{"compound": "monoclinic MnLaO4", "space_group": "P21/c, monoclinic", "method": "r²SCAN+U", "m_e* (DOS) [m_0]": 4.6, "300 K effective density of conduction-band states N_C [cm⁻³]": 2.5e+20, "CB1–CB2 separation within the CBM spin channel [eV]": 0.00, "E_CBM(opposite spin) − E_CBM [eV]": 0.96, "hole effective mass [m_0]": 1.7, "density of states effective mass of holes [m_0]": 1.9}
{"compound": "monoclinic Sm2PmK3O6", "space_group": "C2/m, monoclinic", "method": "r²SCAN", "m_e* (DOS) [m_0]": 1.5, "300 K effective density of conduction-band states N_C [cm⁻³]": 4.7e+19, "ΔE to next CB [eV]": 0.64, "hole effective mass [m_0]": 2.5, "density of states effective mass of holes [m_0]": 5.0, "effective density of states at the valence band edge at 300 K [cm⁻³]": 2.8e+20}
{"compound": "monoclinic ZnCuAg2F6", "space_group": "P21/c, monoclinic", "method": "r²SCAN", "m_e* (DOS) [m_0]": 20, "300 K effective density of conduction-band states N_C [cm⁻³]": 2.2e+21, "CB1–CB2 separation within the CBM spin channel [eV]": 0.00, "hole effective mass [m_0]": 4.3, "density of states effective mass of holes [m_0]": 4.8, "effective density of states at the valence band edge at 300 K [cm⁻³]": 2.6e+20}
{"compound": "tetragonal Be2RaP2", "space_group": "I4/mmm, tetragonal", "method": "r²SCAN", "m_e* (DOS) [m_0]": 0.84, "300 K effective density of conduction-band states N_C [cm⁻³]": 1.9e+19, "ΔE to next CB [eV]": 0.02, "hole effective mass [m_0]": 0.44, "density of states effective mass of holes [m_0]": 0.98, "effective density of states at the valence band edge at 300 K [cm⁻³]": 2.5e+19}
{"compound": "monoclinic CdLiCsO2", "space_group": "C2/m, monoclinic", "method": "r²SCAN", "m_e* (DOS) [m_0]": 0.37, "300 K effective density of conduction-band states N_C [cm⁻³]": 5.7e+18, "ΔE to next CB [eV]": 1.42, "hole effective mass [m_0]": 2.8, "density of states effective mass of holes [m_0]": 4.8, "effective density of states at the valence band edge at 300 K [cm⁻³]": 2.6e+20}
{"compound": "TlSrNpBr6", "space_group": "P-31c", "method": "r²SCAN+rVV10", "m_e* (DOS) [m_0]": 15, "300 K effective density of conduction-band states N_C [cm⁻³]": 1.5e+21, "CB1–CB2 separation within the CBM spin channel [eV]": 0.00, "density of states effective mass of holes [m_0]": 16, "effective density of states at the valence band edge at 300 K [cm⁻³]": 1.6e+21, "ΔE to next VB (same spin) [eV]": 0.00}
{"compound": "BaAu2O2", "space_group": "I41/amd", "method": "r²SCAN", "m_e* (DOS) [m_0]": 0.38, "300 K effective density of conduction-band states N_C [cm⁻³]": 5.8e+18, "ΔE to next CB [eV]": 0.24, "hole effective mass [m_0]": 1.4, "density of states effective mass of holes [m_0]": 2.1, "effective density of states at the valence band edge at 300 K [cm⁻³]": 7.5e+19}
{"compound": "monoclinic C2H14N2O16P4Sc2", "space_group": "P2/c, monoclinic", "method": "r²SCAN+rVV10", "m_e* (DOS) [m_0]": 14, "300 K effective density of conduction-band states N_C [cm⁻³]": 1.2e+21, "ΔE to next CB [eV]": 0.00, "hole effective mass [m_0]": 9.0, "density of states effective mass of holes [m_0]": 13, "effective density of states at the valence band edge at 300 K [cm⁻³]": 1.2e+21}
{"compound": "triclinic C4H6N4O4", "space_group": "P-1, triclinic", "method": "r²SCAN+rVV10", "m_e* (DOS) [m_0]": 4.0, "300 K effective density of conduction-band states N_C [cm⁻³]": 2e+20, "ΔE to next CB [eV]": 0.20, "hole effective mass [m_0]": 2.9, "density of states effective mass of holes [m_0]": 3.8, "effective density of states at the valence band edge at 300 K [cm⁻³]": 1.9e+20}
{"compound": "monoclinic CuP2O6 (cupric metaphosphate)", "space_group": "C2/c, monoclinic", "method": "r²SCAN", "m_e* (DOS) [m_0]": 23, "300 K effective density of conduction-band states N_C [cm⁻³]": 2.8e+21, "CB1–CB2 separation within the CBM spin channel [eV]": 0.08, "hole effective mass [m_0]": 40, "density of states effective mass of holes [m_0]": 16, "effective density of states at the valence band edge at 300 K [cm⁻³]": 1.7e+21}
{"compound": "orthorhombic RbSbSO4F2", "space_group": "Pna21, orthorhombic", "method": "r²SCAN", "m_e* (DOS) [m_0]": 8.4, "300 K effective density of conduction-band states N_C [cm⁻³]": 6.1e+20, "ΔE to next CB [eV]": 0.00, "hole effective mass [m_0]": 2.8, "density of states effective mass of holes [m_0]": 3.3, "effective density of states at the valence band edge at 300 K [cm⁻³]": 1.5e+20}
{"compound": "monoclinic Sn2PuInBr8", "space_group": "P2/m, monoclinic", "method": "r²SCAN+rVV10", "m_e* (DOS) [m_0]": 13, "300 K effective density of conduction-band states N_C [cm⁻³]": 1.1e+21, "CB1–CB2 separation within the CBM spin channel [eV]": 0.04, "E_CBM(opposite spin) − E_CBM [eV]": 1.17, "hole effective mass [m_0]": 0.80, "density of states effective mass of holes [m_0]": 0.54}